Computed values

Rb₂TeO₃ in P321 by r²SCAN+SOC -> calculated E_gap 3.9 eV